DFT results

crystal & symmetry & case & theory & result \\
\hline
Mg4O5V & No. 87 & - & r²SCAN+U & volume 9.5 Å³ per atom \\
AgInSTe & No. 24 & - & r²SCAN+rVV10 & volume 28.4 Å³ per atom \\
KCaAs & P4/nmm & - & r2SCAN meta-GGA & formation energy -1.04 eV per atom \\
CsSn9Se12S6 & P-3m1 & - & r²SCAN+rVV10 & formation energy -0.51 eV per atom \\
As2HfSr & No. 166 & - & r²SCAN+rVV10 & bulk modulus 77 GPa \\
LuMo3 & No. 129 & (0 0 1) facet & r2SCAN meta-GGA & work function 3.02 eV \\
NiAs-type PbPt & - & (11-20) facet & RPA, on RPBE's structures & adsorption energy of H in the RPA -0.39 eV; adsorption energy of CO in the RPA -0.82 eV; adsorption energy of H less that of CO in the RPA 0.43 eV \\
Mg3WN4 & Pmn21 & - & HSE06 hybrid DFT & computed least direct gap 5.00 eV \\
In31IrSb32 & No. 5 & - & r²SCAN+rVV10 & net magnetic moment 0.00 μB per atom \\
Ir2K6O9 & No. 59 & - & r²SCANh & computed least direct gap 1.54 eV; density 4.26 g/cm³; energy above competing phases 13 meV/atom \\
La4LuN4O & No. 12 & - & r²SCAN+rVV10 & bulk modulus 138 GPa \\
Y3Pd4 & R-3 & (3-2-12) surface & r2SCAN meta-GGA & work function 3.44 eV \\